Compound; Symmetry; System; Functional; Result
ordered Si0.5Ge0.5; P-6m2; (10-10) in-plane biaxial strain of -0.5%; GGA-PBE; lowest zone-center optical phonon frequency (negative if imaginary) 68.64 1/cm
ordered In0.75Ga0.25Se0.75S0.25; P3m1; (0001) in-plane biaxial strain of -3%; PET-OMat-S+D3(BJ) (machine-learned potential); lowest zone-center optical phonon frequency (negative if imaginary) 17.99 1/cm
CeSrO3; P3m1; (0001) in-plane biaxial strain of +0.8%; GGA-PBE; "lowest zone-center optical phonon frequency (negative if imaginary) 106.4 1/cm; mean electronic dielectric constant ε_∞ 5.763; polarization-averaged long-wavelength refractive index 2.401"
NiSb3; Im-3; -; PET-OMat-S (machine-learned potential); lowest zone-center optical phonon frequency (negative if imaginary) 60.16 1/cm
InSbSe2Te; R3m; -; DFT-LDA; lowest zone-center optical phonon frequency (negative if imaginary) 47.51 1/cm
GaCd3N; Pm-3m; -; GGA-PBE; lowest zone-center optical phonon frequency (negative if imaginary) -34.45 1/cm
Bi2Ru; Pnnm; -; PET-MAD-S 1.6 (machine-learned potential); lowest zone-center optical phonon frequency (negative if imaginary) 67.14 1/cm
zinc-blende GaSb; F-43m; -3% uniaxial strain along [111]; GGA-PBEsol; lowest zone-center optical phonon frequency (negative if imaginary) 222.5 1/cm
VSSe; -; sheet; GGA-PBE; lowest zone-center optical phonon frequency (negative if imaginary) 152.2 1/cm
Hg2Na2CTe; P-6m2; -; MACE-MPA-0 (machine-learned potential); lowest zone-center optical phonon frequency (negative if imaginary) -125.4 1/cm
SnTiCa2O6; P4/mmm; -; MACE-MPA-0 (machine-learned potential); lowest zone-center optical phonon frequency (negative if imaginary) -156.9 1/cm
ZrO2; Fm-3m; constrained to the CeO2 lattice; GGA-PBEsol; lowest zone-center optical phonon frequency (negative if imaginary) -139.0 1/cm
TaS2; -; 2D sheet; DFT-LDA; lowest zone-center optical phonon frequency (negative if imaginary) 227.6 1/cm
Cu3HgMgS5; R3m; -; PET-OMat-S (machine-learned potential); lowest zone-center optical phonon frequency (negative if imaginary) 30.20 1/cm
CdCuC2O6; R-3; -; MACE-MPA-0 (machine-learned potential); lowest zone-center optical phonon frequency (negative if imaginary) 109.8 1/cm
Ge5Sn7; P3m1; -; MACE-MPA-0 (machine-learned potential); lowest zone-center optical phonon frequency (negative if imaginary) 18.74 1/cm